## orthorhombic V$_{2}$RuGe$_{6}$ (C222)
r²SCAN results
E$_{f}$: -0.08 eV/atom

## orthorhombic Fe$_{2}$Au$_{5}$As$_{3}$ (Pmn2$_{1}$)
r2SCAN+rVV10 results
remark: the magnetic order is undecided
maximum atomic magnetic moment μ$_{max}$: 3.05 μB
μ_0M_s: 0.11 T
magnitude of the spin polarisation of the Fermi-level density of states: 18 %
E(lowest non-FM order) − E(FM): -3 meV per magnetic atom

## cubic AuCu₃Te₂ (No. 214)
HSE06 results
calculated bandgap energy: 0.10 eV

## orthorhombic Na$_{6}$NiO$_{4}$ (Cmc2$_{1}$)
r2SCAN+U results
stabilization energy of the best altermagnetic state over the best non-altermagnetic state: 0.0 meV per magnetic atom

## CaMgGe2O6 (C2/c), (22-1) surface
r²SCAN results
γ$_{surf}$: 1.07 J m⁻²

## trigonal ScAl$_{4}$Bi$_{4}$ (P$\bar{3}$m1)
r2SCAN+rVV10 results
volume: 29.6 Å³ per atom

## monoclinic Sr$_{2}$FeAuS$_{4}$ (C2/c)
r²SCAN results
net spin moment: 0.00 μB per atom

## hexagonal MnFe$_{5}$(20$\bar{2}$3) surface (P6$_{3}$mc)
r²SCAN results
γ$_{surf}$: 2.11 J m⁻²